Simulation summary

## monoclinic Al1 In1 N4 Y2 in #6, neutral vacancy on the indium sublattice, pure-element reservoirs, 32-atom supercell
PBEsol results
formation energy: 5.7 eV